Calculated properties

We ran rev-vdW-DF2 on CCHCHCHCCH2CH2CO* on Rh(211) and found that its shortest bond from adsorbate C to surface Rh is 1.96 Å, its shortest bond from adsorbate O to surface Rh is 2.13 Å, its longest C-C bond length within the adsorbate is 1.53 Å and its C-O bond length within the adsorbate is 1.25 Å.